Computed values

At the r2SCAN meta-GGA level, Mg6Cu16Si7-type Ta<sub>6</sub>Ni<sub>16</sub>Ge<sub>7</sub> shows an incompressibility of 228 GPa.

At the HSE06 hybrid DFT level, monoclinic La<sub>2</sub>O<sub>2</sub>(SeO<sub>4</sub>) (C2/c) shows a calculated energy band gap of 5.47 eV.

According to DFT (PBEsol), orthorhombic Lu<sub>2</sub>O<sub>2</sub>Te (Amm2) has a magnetization M of 0.00 μ_B/atom.

According to r2SCAN+U, CrNbO4 (I41md) has a magnetization M of 0.00 μ_B/atom.